First-principles data

crystal & space group & theory & remark & formation energy referenced to the P2/m phases of Sc$_4$SbTeSe$_2$ and Sc$_4$SbTeS$_2$ [meV per atom] \\
\hline
Sc$_4$SbTeSeS & P2/m, no. 10 & LAK & doubtful: it includes the strain energy of another functional's geometry & -8.205 \\